DFT results

We ran HSE06 on HC(NH2)2FeS2 [P-1] and found that its calculated bandgap is 2.78 eV.
When AlSiP [P3m1] is calculated with r2SCAN, the calculated bandgap is 1.29 eV.
When Hg2CdF6 [Cmce] is calculated with GW (G0W0 from r2SCAN), the calculated bandgap is 4.26 eV.
We ran r2SCAN on InSiPS2 [P222] and found that its calculated bandgap is 1.20 eV.